## amorphous InGaZnO4 generated with a cooling rate of 270 K/ps, O atom (bonded to 1 Ga and 3 Zn; 3.47 Å from the defect) at interstitial H (charge -1; as a hydroxyl; nearest metals Zn at 2.4 Å, Ga at 2.4 Å, Ga at 2.5 Å, In at 2.7 Å and Zn at 2.7 Å)
r²SCAN results
remark: not checked against measurements; a learned potential made the glass; the structure isn't a minimum in HSE06; it may ionize in a larger cell; metals trap two of the electrons, and in HSE06 such forms are almost never as stable as charge +1; without the cell's charged background, about 0.2 eV higher per unit of positive charge; with the core hole its sign may differ
O 1s binding energy shift in the initial-state approximation, relative to the O mean in the pristine film: 0.25 eV
initial-state O 1s core-level shift (CLS) from the same atom's binding energy in the pristine structure: 0.02 eV